## monoclinic HfO2 (P21/c), interstitial Ag, charge 0, spin 1/2, about C1 symmetry, nucleus: Ag with 3 O at 2.13 to 2.32 Å and 4 Hf at 2.57 to 2.83 Å, part of the defect and with the most spin
hybrid DFT (HSE06) results
remark: transition-metal guests' couplings missed their lab check; this charge is never the stable one
axial ¹⁰⁷Ag hyperfine coupling b (A∥ = a + 2b): -11.7 MHz